We ran rev-vdW-DF2 on the band of the Si-O stretch of OH bonded to Si (mixed with the motion of the slab's own bonds; bend of OH bonded to Si; 7 modes per cell) at the reacting site after the step O-H* + RuCpEt(CO)2 → O-Ru(C5H5)(CO)2* + C2H6 on hydroxylated (101) face of α-cristobalite SiO2 with 4.9 OH nm⁻² present as single silanols (computational cell 1.6 nm² in area) (remark: not checked against measurements; the product may have lower forms) and found that its IR intensity per cell from the dynamic dipole normal to the surface is 280 km/mol.